Computed values

Task: estimate the rMS-RPBEl result for AlCo4Ti5 (#123).
Answer: magnetic moment 0.4 μB/atom

Q: What does DD-RSH-CAM give for Ag2BiCs4P (#38)?
A: The calculated band gap is 1.7 eV.

Task: estimate the DFT-r2SCAN result for Al2N2NbV3 (#156) (+3% equibiaxial strain in (11-20)).
Answer: density of states within about 0.2 eV of the Fermi level 0.616 states/eV per atom and mean in-plane stress, positive in tension 11.02 GPa

Q: What does OFR2 give for orthorhombic iridium monosilicide (uniaxial strain ε = +4.5% along [010])?
A: The density of states within about 0.2 eV of the Fermi level is 0.523 states/eV per atom, the energy relative to the unstrained cell is 6.440 meV/atom and the uniaxial stress, positive in tension is 2.300 GPa.

Task: estimate the BEEF-vdW result for P4PdSn3 (#42).
Answer: calculated band gap 0.0 eV

Q: What does DFT-r2SCAN give for CoIn8Sc2 (#123)?
A: The density is 7.474 g/cm³, the mean distance to the nearest neighbour is 2.929 Å, the lattice constant a is 4.480 Å, the lattice constant c is 11.82 Å and the mean distance from the Co site to its 8 nearest neighbours is 2.666 Å.

Q: What does HSEsol give for La2NiO6Sn (#123)?
A: The calculated band gap is 1.7 eV.

Task: estimate the BLYP result for Al8Pb (#139).
Answer: density of states within about 0.2 eV of the Fermi level 0.417 states/eV per atom

Task: estimate the PET-OMAD-S (machine-learned potential) result for Pb5S3SnTe3 (#156) (uniaxial strain ε = -2.4% along [0001]).
Answer: volume 29 Å³/atom

Task: estimate the DFT-HSE06 result for Al2As4Ca2Sr (#12) (under +4.5% shear between [001] and [010]) (remark: doubtful: the run may have ended in a false, metastable or unconverged electronic or spin state).
Answer: calculated band gap 0.5 eV

Task: estimate the DFT-HSE06 result for AgZnGaS3 (Cm) (+1% biaxial strain in the (001) plane).
Answer: electron effective mass 0.20 m_e

Q: What does DFT-PBEsol give for GaAl4BP6 (Cm) (+3% uniaxial strain along [010], other dimensions held)?
A: The calculated band gap is 0.9 eV.

Task: estimate the DFT-HSE06 result for Al6Cu3Pt (#156) (+2.4% equibiaxial strain in (0001)).
Answer: density of states within about 0.2 eV of the Fermi level 0.218 states/eV per atom

Q: What does rev-vdW-DF2 give for CO2 (carbon dioxide) (#205) (under an applied pressure of 1.5 GPa)?
A: The electron effective mass is 0.74 m_e.

Task: estimate the BLYP result for rock-salt NbC (Fm-3m) (remark: without LO-TO splitting).
Answer: highest zone-center phonon 471 cm-1
Experiment gives it a zone-centre TO phonon of 17 THz (zone-centre optical mode, TO and LO not distinguished).

Q: What does SCAN+rVV10 give for Nb4TeS7 (P3m1) (+3.38% shear strain between [11-20] and [0001])?
A: The density of states within about 0.4 eV of the Fermi level is 0.517 states/eV per atom.